an isolated pair of neutral S and Cd atoms, lowest electronic state found, relative to the separate atoms | scalar-relativistic CCSD(T) (remark: not checked against measurements) | interatomic potential at 2 Å: -0.327 eV | interatomic potential at 2.2 Å: -0.900 eV
pair of neutral Ar and Ni atoms in vacuum, ΔE = E_pair − ΣE_atom, lowest electronic state identified | scalar-relativistic Hartree-Fock (remark: not checked against measurements) | interatomic potential at 0.2 Å: 9523.6 eV | interatomic potential at 0.25 Å: 5934.9 eV | interatomic potential at 0.3 Å: 3836.6 eV | interatomic potential at 0.35 Å: 2568.3 eV | interatomic potential at 0.4 Å: 1791.2 eV | interatomic potential at 0.45 Å: 1299.6 eV